DFT results

Compound & Case & Functional & Remark & Result \\
\hline
amorphous gallium-zinc oxide (5:1 Ga:Zn) & O atom (bonded to 3 Ga at 1.84 to 1.88 Å), defect-free, quenched sample 6 & LAK on r2SCAN geometries & such values missed their lab check; a learned potential made the glass & ¹⁷O QCC (C_Q) 5.08 MHz \\
amorphous indium-gallium oxide (1:1 In:Ga) & O atom (bonded to 2 In and 2 Ga; 3.01 Å from the defect) at an O vacancy (charge +2; the missing O was bonded to 2 In and 1 Ga; nearest metals In at 1.9 Å, In at 2.3 Å, Ga at 2.6 Å, Ga at 3.1 Å and In at 3.2 Å) & LAK on r2SCAN geometries & such values missed their lab check; a learned potential made the glass; the sign means little, as η is near 1 & ¹⁷O QCC (C_Q) 2.76 MHz \\
amorphous indium-zinc oxide (2:1 In:Zn) & O atom (bonded to 4 In at 2.05 to 2.23 Å), defect-free, quenched sample 8 & LAK on r2SCAN geometries & such values missed their lab check; a learned potential made the glass; the sign means little, as η is near 1 & ¹⁷O QCC (C_Q) 1.73 MHz \\
amorphous In-Ga oxide (In:Ga = 1:5) & O atom (bonded to 3 Ga at 1.86 to 1.93 Å), defect-free, quenched sample 6 & LAK on r2SCAN geometries & such values missed their lab check; a learned potential made the glass & ¹⁷O QCC (C_Q) 5.30 MHz \\
amorphous indium-gallium oxide (2:1 In:Ga) & O atom (bonded to 2 In and 1 Ga; 2.42 Å from the defect) at interstitial H (charge -1; as a hydroxyl; nearest metals In at 2.6 Å, In at 2.6 Å, In at 2.8 Å, In at 2.9 Å and In at 3.3 Å) & HSE06 on r2SCAN geometries & such values missed their lab check; a learned potential made the glass; metals trap two of the electrons, and in HSE06 such forms are almost never as stable as charge +1 & ¹⁷O QCC (C_Q) 4.66 MHz \\
amorphous Ga-Zn oxide (Ga:Zn = 1:2) & O atom (bonded to 4 Zn; 3.46 Å from the defect) at an O vacancy (charge +2; the missing O was bonded to 3 Zn; nearest metals Zn at 2.1 Å, Zn at 2.7 Å, Zn at 2.7 Å, Ga at 3.2 Å and Zn at 3.3 Å) & HSE06 on r2SCAN geometries & such values missed their lab check; a learned potential made the glass; includes a lasting rearrangement of the glass & ¹⁷O QCC (C_Q) 5.94 MHz \\
amorphous indium-gallium oxide (3:1 In:Ga) & O atom (bonded to 4 In; 3.02 Å from the defect) at an O vacancy with one H 3.2 Å away (charge -1; as H on metal; the missing O was bonded to 4 In; the metals nearest to the vacant site are In at 1.8 Å, In at 1.8 Å, In at 2.4 Å, In at 3.8 Å and In at 3.8 Å) & HSE06 on r2SCAN geometries & such values missed their lab check; a learned potential made the glass; metals trap two of the electrons, and in HSE06 such forms are almost never as stable as charge +1 & ¹⁷O QCC (C_Q) -1.47 MHz \\
amorphous mixed oxide of indium, gallium and zinc in the atomic proportions 1:4:1 & O atom (bonded to 1 In and 2 Ga; 3.18 Å from the defect) at an O vacancy (charge +2; the missing O was bonded to 3 In and 1 Ga; nearest metals In at 2.4 Å, In at 2.5 Å, In at 2.5 Å, Ga at 2.5 Å and Ga at 3.2 Å) & r2SCAN & such values missed their lab check; a learned potential made the glass; includes a lasting rearrangement of the glass & ¹⁷O QCC (C_Q) 3.75 MHz; η$_{Q}$ 0.88 \\
amorphous In-Ga-Zn oxide (In:Ga:Zn = 2:3:1) & O atom (bonded to 3 Ga at 1.81 to 2.11 Å), defect-free, quenched sample 7 & r2SCAN with semicore states & such values missed their lab check; a learned potential made the glass & ¹⁷O QCC (C_Q) 5.39 MHz \\
amorphous indium-gallium oxide (1:2 In:Ga) & O atom (bonded to 1 In and 2 Ga at 1.81 to 2.06 Å), defect-free, quenched sample 7 & LAK on r2SCAN geometries & such values missed their lab check; a learned potential made the glass & ¹⁷O QCC (C_Q) 5.01 MHz \\
amorphous mixed oxide of indium, gallium and zinc in the atomic proportions 3:1:1 & O atom (bonded to 1 In and 2 Ga; 3.92 Å from the defect) at an O vacancy (charge +2; the missing O was bonded to 2 In and 1 Ga; nearest metals Ga at 2.1 Å, In at 2.2 Å, In at 2.3 Å, In at 3.2 Å and Zn at 3.3 Å) & HSE06 on r2SCAN geometries & such values missed their lab check; a learned potential made the glass; includes a lasting rearrangement of the glass & ¹⁷O QCC (C_Q) 4.85 MHz \\
amorphous mixed oxide of indium, gallium and zinc in the atomic proportions 3:1:2 & O atom (bonded to 3 In and 1 Zn; 2.99 Å from the defect) at interstitial H (charge -1; as H on metal; nearest metals In at 1.9 Å, In at 2.0 Å, Zn at 2.3 Å, Zn at 2.8 Å and In at 3.2 Å) & HSE06 on r2SCAN geometries & such values missed their lab check; a learned potential made the glass; usually not the lowest form at this charge & ¹⁷O QCC (C_Q) -1.74 MHz \\